## TiSi (Pnma), C interstitial defect (Cᵢ), most stable position, C coordination: 2 Si + 4 Ti
DFT (r2SCAN) results
remark: rough, from a coarse k-mesh
V_rel: 5.4 Å³

## Se–Pb pair (neutral atoms, isolated), head-on impact, CM-frame energies, lowest electronic state obtained
scalar-relativistic MP2 results
remark: not checked against measurements
r_min at 300 eV: 0.952 Å
r_min at 1000 eV: 0.707 Å

## amorphous InGaZnO₄ (a-InGaZnO₄), O atom (bonded to 1 In and 3 Zn; 2.56 Å from the defect) at an O vacancy (charge +2; the missing O was bonded to 3 In and 1 Zn; nearest metals In at 2.2 Å, Zn at 2.3 Å, In at 2.4 Å, In at 2.6 Å and Ga at 3.1 Å)
DFT (r2SCAN) results
remark: such values missed their lab check; a learned potential made the glass
¹⁷O quadrupolar coupling constant C_Q: -2.21 MHz
asymmetry ηQ of the quadrupole coupling tensor: 0.67

## clean monoclinic HfO₂(1̄11) surface, etch step CH3Cl(g) → CH3 (on 1 O) + Cl (on 1 Hf) (CH3Cl breaking its C-Cl bond), 1.31 nm² surface cell
RPBE//r2SCAN+rVV10 results
remark: not checked against measurements
adsorption energy E_ads prior to reaction, with negative values for exothermic adsorption: 0.10 eV
product energy with respect to the separated reactants: -0.72 eV

## gaseous Ga(OSiH3), name: (siloxo)gallium
CCSD(T)//ωB97X-D3(BJ) results
remark: not checked against measurements
VIE: 10.16 eV
adiabatic ionization potential: 9.72 eV

## Ru(cyclo[C(CH(CH3)2)CHCHC(CH2)CHCH])(tmm) adsorbed on Ru(0001), tmm: trimethylenemethane
rev-vdW-DF2 results
Bader net charge Q_ads: -1.01 e
adsorption-induced work function change at a coverage of one adsorbate per 1.59 nm²: -1.34 eV
maximum harmonic vibrational wavenumber of the adsorbate: 3033 1/cm

## amorphous Al₂O₃ with 7.2×10¹⁴ OH/cm², reaction [C2H3O2]* + Mo(C6H6)2 → [C2H3O2]Mo(C6H6)* + C6H6 at a full inhibitor layer of acetic acid (bound by AcOH + OH* → C2H3O2* + H2O; 5.4 per nm²), 1.11 nm² supercell
HSE06-D3(BJ)//r2SCAN+rVV10 results
remark: not checked against measurements; a structure isn't fully relaxed; one patch of a glass that a learned potential made; the reference layer relaxed to a lower form; the slab has a lower form
reaction energy from the separated reactants to the separated products: 1.50 eV

## gaseous SO2, name: sulfur dioxide
CCSD(T)//ωB97X-D3(BJ) results
remark: not checked against measurements
adiabatic ionization potential: 12.31 eV
vertical electron affinity EA_v: 0.71 eV
vertical electron detachment energy of the anion: 1.33 eV

## electron-induced dipolar dissociation of gaseous ZrCl₂Br into Br⁻ and ZrCl₂⁺
CCSD(T)//ωB97X-D3(BJ) results
remark: not checked against measurements
thermodynamic energy threshold E_thr at 0 K: 8.60 eV

## 4H-polytype SiC(0001) covered by H, neutral B atom on C's site, 0.98 nm² surface cell
RPBE//r2SCAN+rVV10 results
remark: r2SCAN+rVV10 missed its lab check
6th-to-2nd-layer segregation energy, negative when segregation is favoured: -0.01 eV
segregation energy from the sixth to the fourth atomic layer, negative if favourable: 0.05 eV

## pristine Mo(110), reaction [C4H9O3P]H* + MoOCl4 → [C4H9O3P]MoOCl3* + HCl at a full inhibitor layer of butylphosphonic acid (bound by BuPO3H2 → PC4H10O3* + ½ H2; 5.9 per nm²), less one molecule per cell,, 1.54 nm² supercell, gas pressure 10 Pa
transition-state theory on optB88-vdW//r2SCAN+rVV10 results
remark: not checked against measurements; each molecule is taken to wait as the bound ion; from a constrained structure, not a true saddle; its electronic state is in doubt; the adsorbed precursor is ionized, so this holds only at about one per cell; the reference layer relaxed to a lower form; with estimated vibrations
log10(k/s⁻¹) from the adsorbed state at 400 °C: -13.5

## Ge(100)-p(2×2) + 6.3 F/nm², adsorbed on the bare buckled-dimer surface, 1.28 nm² surface cell
r2SCAN+rVV10 results
mean QTAIM (Bader) atomic charge of added F bonded to 1 Ge: -0.69 e
d(F-Ge), mean for added F bonded to 1 Ge: 1.733 Å